Calculated properties

| Crystal | Space group | Case | Method | Remark | Result |
|---|---|---|---|---|---|
| Pd4Cu5 | Immm, No. 71 | - | HSE06 | - | average volume per atom 13.4 Å^3/atom |
| Ba2GeTe3 | P-3m1, No. 164 | - | mBEEF | doubtful | directionally averaged hole effective mass (harmonic mean) 1.637 m0 |
| GaAl2As3 | P3m1, No. 156 | with the lattice vectors of GaAl2P3 | PBEsol | - | calculated smallest valence-to-conduction band gap at the same k-point 1.710 eV |
| Ba2PtCuZn6 | Fm-3m, No. 225 | - | PBEsol | doubtful | electronic DOS in a window of about ±0.2 eV centered on the Fermi energy 0.620 states/eV per atom |
| Y2Cu4Sb5 | I4/mmm, No. 139 | - | r2SCAN | - | electronic DOS in a window of about ±0.4 eV centered on the Fermi energy 0.288 states/eV per atom |
| Hf5AgIn4 | P4/mmm, No. 123 | - | PET-OMat-S (machine-learned potential) | - | isotropic shear modulus μ (Hill approximation) 46.12 GPa; modulus of elasticity (Hill average) 119.6 GPa; single-crystal elastic constant C11 151.2 GPa; single-crystal elastic constant C12 73.98 GPa; single-crystal elastic constant C13 70.16 GPa; single-crystal elastic constant C33 149.3 GPa |
| Fe6IrAl | R-3m | - | PET-OMat-S (machine-learned potential) | - | average volume per atom 12.3 Å^3/atom |
| Ti3PtS8 | P-3m1, No. 164 | with the lattice vectors of Hf3PtS8 | r2SCAN+D3(BJ) | - | CBM effective mass 1.11 m0 |
| NbMoSeTe3 | P-6m2, No. 187 | - | r2SCAN+rVV10 | - | electronic DOS in a window of about ±0.4 eV centered on the Fermi energy 0.519 states/eV per atom |
| Ta4Re | I4/m, No. 87 | P = 10 GPa | r2SCAN | - | electronic DOS in a window of about ±0.2 eV centered on the Fermi energy 0.733 states/eV per atom |
| Ag3Cl5 | C2/m, No. 12 | - | vdW-DF2 | - | electronic DOS in a window of about ±0.2 eV centered on the Fermi energy 0.408 states/eV per atom |
| Mo4Co4SiGe3 | P-43m, No. 215 | - | LDA | - | electronic DOS in a window of about ±0.4 eV centered on the Fermi energy 1.197 states/eV per atom; DOS spin polarization near E_F 22.73 %; maximum spin magnetic moment on a single atom 0.750 μ_B |